DFT results

Compound  Case  Theory  Remark  Result
reaction Al(C2H5)(dmap)* → Al(C2H5)* + dmap* on Al/Cu-terminated θ-CuAl2(101)  dmap: 1-dimethylamino-2-propoxide  harmonic transition-state theory on optB88-vdW//rev-vdW-DF2  the same calculation in rev-vdW-DF2 missed its lab check on barriers  log₁₀ of the forward rate constant k<sub>f</sub> (s⁻¹) at 200 °C -1.5; log₁₀ of the forward rate constant k<sub>f</sub> (s⁻¹) at 300 °C 1.2; log₁₀ of the forward rate constant k<sub>f</sub> (s⁻¹) at 400 °C 3.1; base-10 logarithm of the per-site reverse rate constant in s⁻¹ at 300 °C and unit coverages 4.9
the reaction CHNH* → CH* + NH* on Al/Ru-terminated RuAl(110)  -  harmonic transition-state theory on r2SCAN+rVV10//rev-vdW-DF2  the same calculation in rev-vdW-DF2 missed its lab check on barriers; the slab's lower magnetic state isn't used  log₁₀ of the forward rate constant k<sub>f</sub> (s⁻¹) at 200 °C 5.1; log₁₀ of the forward rate constant k<sub>f</sub> (s⁻¹) at 300 °C 6.6; log₁₀ of the forward rate constant k<sub>f</sub> (s⁻¹) at 400 °C 7.6; base-10 logarithm of the per-site reverse rate constant in s⁻¹ at 300 °C and unit coverages -0.7
reaction H2* → 2 H* on Si-terminated PtSi(011) (axes b < a < c) precovered with 15.8 Si per nm²  slab cell with a surface area of 1.58 nm²  harmonic transition-state theory on r2SCAN+rVV10//rev-vdW-DF2  the same calculation in rev-vdW-DF2 missed its lab check on clean surfaces' barriers; the search may have missed a lower arrangement of the layer  log₁₀ of the forward rate constant k<sub>f</sub> (s⁻¹) at 200 °C 3.2; log₁₀ of the forward rate constant k<sub>f</sub> (s⁻¹) at 300 °C 4.2; log₁₀ of the forward rate constant k<sub>f</sub> (s⁻¹) at 400 °C 4.9; log10 of the reactive sticking coefficient at 300 °C -6.8
the reaction CHCO* → CHC* + O* on Ir(100)  -  harmonic transition-state theory on RPBE//rev-vdW-DF2  -  log₁₀ of the forward rate constant k<sub>f</sub> (s⁻¹) at 200 °C -6.1; log₁₀ of the forward rate constant k<sub>f</sub> (s⁻¹) at 300 °C -2.9; log₁₀ of the forward rate constant k<sub>f</sub> (s⁻¹) at 400 °C -0.6; base-10 logarithm of the per-site reverse rate constant in s⁻¹ at 300 °C and unit coverages -0.9
SiH<sub>2</sub>Cl<sub>2</sub>* dissociating into SiH<sub>2</sub>Cl* and Cl* on Ru/Si-terminated RuSi (CsCl type) (110) precovered with 3.1 PF<sub>3</sub> per square nanometre  slab cell with a surface area of 0.97 nm²  harmonic transition-state theory on r2SCAN+rVV10//rev-vdW-DF2  the same calculation in rev-vdW-DF2 missed its lab check on clean surfaces' barriers; it may split as it lands; the barrier may be too high, as the path starts above the reactants' lowest state  log₁₀ of the forward rate constant k<sub>f</sub> (s⁻¹) at 200 °C 3.6; log₁₀ of the forward rate constant k<sub>f</sub> (s⁻¹) at 300 °C 5.2; log₁₀ of the forward rate constant k<sub>f</sub> (s⁻¹) at 400 °C 6.2
MoO<sub>2</sub>Br<sub>2</sub>* dissociation into MoO<sub>2</sub>Br* and Br* on the Si-terminated (112) surface of tetragonal MoSi<sub>2</sub> with 8.1 preadsorbed Cl atoms per nm²  slab cell with a surface area of 1.24 nm²  harmonic transition-state theory on RPBE//rev-vdW-DF2  the surface itself rearranges; an adsorbed state may be short-lived; the layer has a lower arrangement that the search missed; the barrier may be far too high, as the path may not begin at the reactant's lowest pose; the saddle has no imaginary mode on a rigid slab; the layer rearranges into a higher form than its reference, and a lower one may exist; may include a further rebuilding of the surface; may be too fast, as any rise to the separated fragments isn't counted; the reactant is unbound in this method, so this means little  log₁₀ of the forward rate constant k<sub>f</sub> (s⁻¹) at 200 °C -18.9; log₁₀ of the forward rate constant k<sub>f</sub> (s⁻¹) at 300 °C -13.6; log₁₀ of the forward rate constant k<sub>f</sub> (s⁻¹) at 400 °C -9.9
reaction Ru(cymene)(tmm)* → Ru(cyclo[C(CH(CH3)2)CHCHC(CH2)CHCH])(tmm)* + H* on Ru(0001) precovered with 7.5 O per nm²  1.59 nm² cell, cymene: p-cymene, tmm: trimethylenemethane  harmonic transition-state theory on optB88-vdW//rev-vdW-DF2  the same calculation in rev-vdW-DF2 missed its lab check on clean surfaces' barriers; the barrier may be too high, as the path starts above the reactants' lowest state; may be too fast, as any rise to the separated fragments isn't counted  log₁₀ of the forward rate constant k<sub>f</sub> (s⁻¹) at 200 °C 3.4; log₁₀ of the forward rate constant k<sub>f</sub> (s⁻¹) at 300 °C 4.9; log₁₀ of the forward rate constant k<sub>f</sub> (s⁻¹) at 400 °C 6.0
SiBrCH<sub>3</sub>* → CH<sub>3</sub>* + SiBr* on the Si-terminated ZrSi<sub>2</sub>(021) surface (c < a < b)  -  harmonic transition-state theory on optB88-vdW//rev-vdW-DF2  the same calculation in rev-vdW-DF2 missed its lab check on barriers  log₁₀ of the forward rate constant k<sub>f</sub> (s⁻¹) at 200 °C -2.3; log₁₀ of the forward rate constant k<sub>f</sub> (s⁻¹) at 300 °C 0.2; log₁₀ of the forward rate constant k<sub>f</sub> (s⁻¹) at 400 °C 2.1; base-10 logarithm of the per-site reverse rate constant in s⁻¹ at 300 °C and unit coverages -3.7